DFT results

r²SCAN+rVV10 run on RbErGeBr₆ (P312) finished: electron eff. mass (ab plane) = 1.3 m0, conduction-band effective mass along c = 1.4 m0